Computed values

## bare cubic TaN(100), distorted, etch step *NH + HCl(g) → Cl (on 1 Ta) + *NH-H (HCl splitting its H-Cl bond; once the site has reacted with 1 HCl), cell area 1.54 nm²
rev-vdW-DF2//r2SCAN+rVV10 results
remark: not checked against measurements; a barrierless path may exist; its electronic state is in doubt; the ideal slab's distortion is peculiar to this cell
activation energy from the adsorbed state: 0.28 eV
relative energy of the transition state, with the separated reactants as zero: 0.01 eV
reverse reaction barrier: 2.15 eV
maximum energy climb along the reaction path, from any state to a later one: 0.28 eV

## Si(111) whose top-layer Si atoms each carry one F, etch step (*Si)3Si• + CF4(g) → (*Si)3SiF + CF3(g) (the dangling bond taking F from CF4), cell area 1.15 nm²
rev-vdW-DF2//r2SCAN+rVV10 results
remark: r2SCAN+rVV10 missed its lab check on barriers; semilocal DFT tends to lower or remove radicals' barriers
activation energy from the adsorbed state: 0.90 eV
relative energy of the transition state, with the separated reactants as zero: 0.77 eV
E_TS − E_products(ads): 1.07 eV
overall activation energy with desorption included, taken as the largest climb from any state to a later one: 0.90 eV

## β-Si3N4(0001) with 6.0 OH and 6.0 NH per nm², carrying the product of O-H* + Ru(EtCp)2 → O-Ru(EtCp)* + EtCpH, reaction Ru(EtCp)* + H2 → RuH(EtCp)* + H* (with that H on an atom that held the fragment), supercell area of 1.50 nm²
r2SCAN+rVV10 results
remark: not checked against measurements; includes a rearrangement of the surface; the slab has a lower form
activation barrier from the adsorbed state: 0.98 eV

## otherwise hydrogen-covered GaN(0001) surface, reaction InCH3(g) + NH2* → NH(InH(CH3))* (insertion in a surface bond) at a surface Ga atom, H adatoms at 0.75 per surface atom, one of them on an adjacent Ga, 1.05 nm² cell
r2SCAN+rVV10 results
remark: not checked against measurements; the surface rearranged as it relaxed
activation energy from the adsorbed state: 3.00 eV
ΔE‡ measured from the infinitely separated reactants: 0.24 eV
E_a,rev: 1.79 eV

## otherwise clean Ge(001)-2×1, with one As atom as the first atom's partner in its dimer, reaction H* + H* → H2(g) (recombinative desorption) at neighbouring atoms of two dimers in one row (Ge-H and Ge-H), 2.56 nm² cell
rev-vdW-DF2//r2SCAN+rVV10 results
remark: r2SCAN+rVV10 missed its lab check on barriers
activation energy E_a: 1.32 eV
barrier for the back reaction of the adsorbed products: 0.49 eV

## bare rutile TiO2(110), ligand transfer O* + CCl4 → O-CCl3* + Cl*, which hands Cl to a top Ti atom (originally bonded to 5 O), 1.15 nm² cell
rev-vdW-DF2//r2SCAN+rVV10 results
remark: not checked against measurements; sensitive to the slab's thickness; the saddle may be that of another motion
activation energy from the adsorbed state: 1.10 eV
relative energy of the transition state, with the separated reactants as zero: 0.52 eV
maximum energy climb along the reaction path, from any state to a later one: 1.10 eV

## 2×1-reconstructed Si(001) with all other surface sites terminated by H, reaction SnH3* + H* → SnH2* + H2(g) (elimination from an adsorbed fragment; the group's H leaves with the other site's H) at the two atoms of one dimer (Ge-SnH3 and Ge-H), simulation cell of area 2.36 nm²
HSE06-D3(BJ)//r2SCAN+rVV10 with a CCSD(T) cluster correction results
remark: not checked against measurements
E_a: 1.88 eV

## a-SiOC (9 at.% C, H-free, Si42C10O64 supercell), reaction Si-O + H2 → Si-H + H-O of one molecule with one Si-O bond, reaction at the bond whose TS lies lowest of those examined
rev-vdW-DF2 on r2SCAN+rVV10 geometries results
remark: barely checked against measurements; the glass is a bond-switching model; probably about 0.2 eV too low, to judge by coupled cluster on molecules
activation barrier ΔE‡ referenced to the molecule's most stable precursor state at the bond: 1.63 eV

## amorphous InGaZnO4 surface with an OH density of 6.9 nm⁻², reaction O-H* + O-ZrCl3* → (O)2ZrCl2* + HCl (later ligand exchange; following O-H* + ZrCl4 → O-ZrCl3* + HCl; the grafted Zr is bonded to one O and one OH of the surface), surface supercell of 1.16 nm²
rev-vdW-DF2//r2SCAN+rVV10 results
remark: r2SCAN+rVV10 missed its lab check on barriers; a higher saddle may lie on the way; a lower path may exist; no saddle was found; one patch of a glass that a learned potential made
activation energy E_a: 1.34 eV

## Si(001)-(2×1):H with a single P atom directly beneath the reaction site, reaction H* + H* → H2(g) (recombinative desorption) at the two atoms of one dimer (Si-H and Si-H), surface supercell of 2.36 nm²
rev-vdW-DF2//r2SCAN+rVV10 results
remark: r2SCAN+rVV10 missed its lab check on barriers
activation energy E_a: 2.11 eV
barrier for the back reaction of the adsorbed products: 1.03 eV

## clean monoclinic HfO2(-111), reaction Hf(NMe2)3* → Hf(NMe2)2* + NMe2* (further dissociation; following Hf(NMe2)4 → Hf(NMe2)3* + NMe2*; the grafted Hf is bonded to three O of the surface), surface supercell of 1.31 nm²
rev-vdW-DF2//r2SCAN+rVV10 results
remark: not checked against measurements
activation energy E_a: 1.67 eV
E_a,rev: 0.39 eV

## clean Si(001)-2×1, with its top layer of Sb, reaction N (adatom) + Sb (top layer) → N (top layer) + Sb (adatom) (an adatom's exchange into the top layer), 2.36 nm² cell
r2SCAN+rVV10 results
remark: not checked against measurements
forward barrier from an intermediate state: 0.59 eV
E_a,rev: 2.50 eV

## a-Na2Si2O5, reaction Na-O + H2O → Na-OH + H-O of one molecule with one Na-O bond, one representative site: d(Na–O) = 2.2 Å, attacked Na neighbors 6 O, leaving O neighbors 1 Si + 3 Na, ∠Na–O–X = 93°, 103°, 124° from this bond
PBE0-D3(BJ) on r2SCAN+rVV10 geometries results
remark: barely checked against measurements; a learned potential made the glass; other bonds change too; probably about 0.2 eV too low, to judge by coupled cluster on molecules; the search is unsure in glasses with a metal; includes the molecule's move from another atom, where it may react more easily; the attacked bond doesn't fully break
activation barrier ΔE‡ referenced to the molecule's most stable precursor state at the bond: 1.16 eV

## amorphous Al2O3 surface with an OH density of 7.2 nm⁻², reaction [C4H12NSi]* + Mo(C6H6)2 → [C4H12NSi]Mo(C6H6)* + C6H6 at a full inhibitor layer of bis(dimethylamino)dimethylsilane (bound by SiMe2(NMe2)2 + H* → SiC4H12N* + C2H7N; 1.8 per nm²), less one molecule per cell,, supercell area of 1.11 nm²
optB88-vdW//r2SCAN+rVV10 results
remark: not checked against measurements; an unconfirmed saddle; one patch of a glass that a learned potential made; the slab has a lower form
activation barrier from the adsorbed state: 2.93 eV

## Ge(100)-(2×1):H with one H per dimer atom, reaction Ge-H* + SiH2Cl2 → Ge-Cl* + SiH3Cl, supercell area of 1.28 nm²
optB88-vdW//r2SCAN+rVV10 results
remark: r2SCAN+rVV10 missed its lab check on barriers
activation barrier from the adsorbed state: 1.16 eV
transition-state level, with the zero of energy at the separated reactants: 0.78 eV

## bare (0001) face of ruthenium, reaction MoCl5 → MoCl4* + Cl* at a full inhibitor layer of 3-hexyne (bound by hexyne → C6H9* + ½ H2; 3.2 per nm²), supercell area of 1.57 nm²
r2SCAN+rVV10 results
remark: not checked against measurements; an unconfirmed saddle; the adsorbed precursor is ionized, so this holds only at about one per cell
activation barrier from the adsorbed state: 0.52 eV

## bare W(110), reaction Ru(dmbd)(CO)3 → Ru(dmbd)(CO)2* + CO* (dissociative adsorption; dmbd = 2,3-dimethylbutadiene), 1.13 nm² cell
RPBE//r2SCAN+rVV10 results
remark: r2SCAN+rVV10 missed its lab check on barriers
activation energy from the adsorbed state: 0.49 eV
ΔE‡ measured from the infinitely separated reactants: -1.74 eV
E_a,rev: 0.27 eV

## unpassivated InAs(110) surface, reaction MoO2Cl2 → MoO2Cl* + Cl* (dissociative adsorption), surface supercell of 1.57 nm²
HSE06-D3(BJ)//r2SCAN+rVV10 results
remark: r2SCAN+rVV10 missed its lab check on barriers
activation energy from the adsorbed state: 0.22 eV
ΔE‡ measured from the infinitely separated reactants: -1.39 eV
E_a,rev: 0.53 eV

## clean AlN(10-10), reaction Ga (adatom) + Al (top layer) → Ga (top layer) + Al (adatom) (an adatom's exchange into the top layer), 1.23 nm² cell
ωB97M-V//r2SCAN+rVV10 results
remark: not checked against measurements
activation energy E_a: 2.72 eV
E_a,rev: 0.84 eV

## pristine rutile SnO2(110), ligand transfer O* + SO2Cl2 → O-SO2Cl* + Cl*, which hands Cl to a top Sn atom (originally bonded to 5 O), cell area 1.29 nm²
RPBE//r2SCAN+rVV10 results
remark: not checked against measurements; a higher saddle may lie on the way; sensitive to the slab's thickness; the barrier may be largely the molecule's release from another site
activation energy from the adsorbed state: 0.96 eV
relative energy of the transition state, with the separated reactants as zero: 1.06 eV
reverse reaction barrier: 1.99 eV
maximum energy climb along the reaction path, from any state to a later one: 1.06 eV

## hydrogenated amorphous silicon nitride (SiN:H) with 20% H (modelled as Si44N62H26), reaction Si-N + H2S → Si-SH + H-N of one molecule with one Si-N bond, at the bond with the lowest transition state found
r2SCAN+rVV10 results
remark: barely checked against measurements; the glass is a bond-switching model; probably about 0.2 eV too low, to judge by coupled cluster on molecules
activation barrier ΔE‡ referenced to the molecule's most stable precursor state at the bond: 0.18 eV

## α-cristobalite SiO2(101) with 4.9 single silanols per nm², reaction O-SiH(NMe2)2* + NH3 → O-SiH(NH2)(NMe2)* + HNMe2 (co-reactant's ligand exchange; following O-H* + SiH(NMe2)3 → O-SiH(NMe2)2* + HNMe2; the grafted Si is bonded to one O of the surface), 1.63 nm² cell
rev-vdW-DF2//r2SCAN+rVV10 results
remark: r2SCAN+rVV10 missed its lab check on barriers; a higher saddle may lie on the way; the saddle covers only a later part of the step; the saddle may be that of another motion
activation energy from the adsorbed state: 0.73 eV
ΔE‡ measured from the infinitely separated reactants: 0.07 eV
barrier for the back reaction of the adsorbed products: 0.54 eV
overall reaction barrier, maximum energy rise from any state to a subsequent state, including product desorption: 0.93 eV

## TiN(111), with a full layer of NH in the places of the next N, etch step *Ti + *NH2 + HF(g) → *Ti-F + NH3(g) (HF turning NH2 into NH3; once the site has reacted with 1 HF), cell area 0.93 nm²
r2SCAN+rVV10 results
remark: not checked against measurements
activation energy from the adsorbed state: 0.28 eV
relative energy of the transition state, with the separated reactants as zero: -0.25 eV
E_TS − E_products(ads): 0.37 eV

## OH-covered Cu2O(100) (5.6 bridging OH per nm²), a model for native Cu oxide, reaction RuO4 → RuO3* + O*, supercell area of 1.43 nm²
rev-vdW-DF2//r2SCAN+rVV10 results
remark: r2SCAN+rVV10 missed its lab check on barriers; a lower path may exist; a spin crossing wasn't calculated; a structure isn't fully relaxed; an electron probably moves on adsorption; its electronic state is in doubt
activation barrier from the adsorbed state: 1.12 eV

## 4H-SiC(0001), with one H on each top Si atom, reaction Si-H* + Si2Cl6 → Si-Si(SiCl3)Cl2* + HCl (ligand exchange on a hydrogen-ended surface; SiCl3 = trichlorosilyl), simulation cell of area 0.98 nm²
HSE06-D3(BJ)//r2SCAN+rVV10 results
remark: not checked against measurements; on the hexagonally stacked one of this polytype's two terraces
activation energy from the adsorbed state: 3.47 eV
energy of the activated complex with the isolated reactants taken as zero: 2.87 eV
transition-state energy relative to the adsorbed products: 2.39 eV
effective barrier with desorption included (largest climb from any state to a later one along the reaction path): 3.47 eV

## clean C54-TiSi2(001), reaction Ru(tmm)(CO)3 → Ru(CO)3* + tmm* (Ru(tmm)(CO)3 = tricarbonyl(trimethylenemethane)ruthenium), supercell area of 1.57 nm²
RPBE//r2SCAN+rVV10 results
remark: r2SCAN+rVV10 missed its lab check on barriers; from a constrained structure, not a true saddle; the slab has a lower form
activation barrier from the adsorbed state: 0.24 eV
transition-state level, with the zero of energy at the separated reactants: -0.32 eV

## native oxide of tungsten, modeled as amorphous WO3 with 4.1 OH per nm², reaction MoOCl4 → MoOCl3* + Cl*, supercell area of 1.46 nm²
optB88-vdW//r2SCAN+rVV10 results
remark: r2SCAN+rVV10 missed its lab check on barriers; one patch of a glass that a learned potential made
activation barrier from the adsorbed state: 0.60 eV
transition-state level, with the zero of energy at the separated reactants: -0.43 eV

## amorphous hydrogenated silicon carbonitride (a-SiCN:H) containing 21 at.% hydrogen (Si46N32C26H28 model), reaction Si-H + H2O → Si-OH + H2 of one molecule with one Si-H bond, reaction at the bond whose TS lies lowest of those examined
r2SCAN+rVV10 results
remark: barely checked against measurements; the glass is a bond-switching model; this glass's gap and easiest reactions may be those of defects; probably about 0.2 eV too low, to judge by coupled cluster on molecules
activation barrier ΔE‡ referenced to the molecule's most stable precursor state at the bond: 1.45 eV

## a-Si2N2O, reaction Si-O + H2 → Si-H + H-O of one molecule with one Si-O bond, reaction at the bond whose TS lies lowest of those examined
r2SCAN+rVV10 results
remark: barely checked against measurements; a learned potential made the glass; probably about 0.2 eV too low, to judge by coupled cluster on molecules; the attacked bond doesn't fully break
activation barrier ΔE‡ referenced to the molecule's most stable precursor state at the bond: 1.69 eV

## Pt(111) with 3.7 Cl/nm² on the terrace, etch step *PtCl2 + *Cl → PtCl3(g) (the Pt is an adatom, and takes Cl from the terrace), cell area 1.07 nm²
rev-vdW-DF2//r2SCAN+rVV10 results
remark: not checked against measurements; its electronic state is in doubt
energy barrier: 0.43 eV
E_TS − E_products(ads): 0.57 eV

## Rh(111) surface, no adsorbates or surface termination groups, reaction C5H5* → C5H4* + H* (ligand's decomposition on a metal; following CpH → C5H5* + H), surface supercell of 0.99 nm²
r2SCAN+rVV10 results
remark: r2SCAN+rVV10's magnetism here may be an artefact
activation energy E_a: 1.16 eV
E_a,rev: 0.50 eV